Calculated properties

TiSi2(111) [Fddd]/BaZnF4(110) interface / r²SCAN+rVV10 / minimum interfacial distance: 1.69 angstrom / interfacial dipole energy: -0.16 eV
TiN(100)/PdS(001) interface / r²SCAN+rVV10 / minimum interfacial distance: 1.98 angstrom / interfacial dipole energy: -2.42 eV
Mg3Hf/a-HfO2 gate stack / r²SCAN (remark: a learned potential made the glass; this method failed a lab check: effective work function on HfO₂) / EWF: 3.313 eV
β-(AlxGa1−x)2O3 (x = 0.25)/β-Al1.5In0.25Ga0.25O3 heterostructure, coherently strained to (−201)-oriented β-Al0.5Ga1.5O3 / a dielectric-dependent hybrid + SOC / conduction band step from β-Al0.5Ga1.5O3 to β-Al1.5In0.25Ga0.25O3: 0.672 eV / calculated band gap E_g of β-Al0.5Ga1.5O3: 5.554 eV / calculated band gap E_g of β-Al1.5In0.25Ga0.25O3: 6.337 eV